DFT results

With r2SCAN+U, we obtain for IrNi₂O₅ (C2/m, #12) a maximum local moment m_max of 1.70 μ_B, a saturation magnetization of 0.00 T, a magnitude of the spin polarisation of the Fermi-level density of states of 0.00 % and an energy change from FM to the most stable non-FM ordering of -27 meV per magnetic atom.
Calculations on Mg₃YAsP₂ (Pnma, #62) with r2SCAN+rVV10 yield an E_form of -1.0 eV/atom.
With DFT-r2SCAN, we obtain for V₃Lu₂Ge₄ (Pnma, #62) a magnetization M of 0.0 Bohr magnetons per atom.
With r2SCAN+rVV10, we obtain for alpha-Cu₂P₂O₇ a maximum local moment m_max of 0.72 μ_B, a saturation magnetization of 0.00 T and an energy change from FM to the most stable non-FM ordering of -20 meV per magnetic atom.